DFT results

Within PET-OMat-S (machine-learned potential), Ag2CuIn [P4/mmm] is found to have a min. optical phonon freq. at Γ (imag. as negative) of 67.29 cm^-1.

half-Heusler ZrPtSn (+3% uniaxial strain parallel to [001]) was studied in PET-OMAD-S (machine-learned potential), where its total energy per atom referenced to zero strain equals 8.095 meV/atom and its uniaxial stress σ (positive in tension) equals 4.056 GPa.